Simulation summary

Calculations on BaSrAg (C2/m) with r2SCAN meta-GGA yield a mean Bader basin volume (Ba) of 40.0 Å³, a mean Bader basin volume (Sr) of 35.9 Å³ and a mean Bader basin volume (Ag) of 45.7 Å³.

Calculations on La₃PN (P2₁/m) with r²SCAN+rVV10 yield a field gradient Vzz (N) of 1.81 ×10²¹ V/m², a field gradient's asymmetry (N) of 1, a quadrupole coupling size (N) of 0.896 MHz and a highest NQR line (N) of 0.895 MHz.

Calculations on Ti₆Zn₅Al (Cmmm) with r2SCAN meta-GGA yield a permittivity at 633 nm (ε1) of -1.1 and a permittivity at 633 nm (ε2) of 23.

With r²SCAN+U, we obtain for Mg₂NiWO₆ (R3) an energy above hull of 51 meV/atom and a density of 6.17 g/cm³.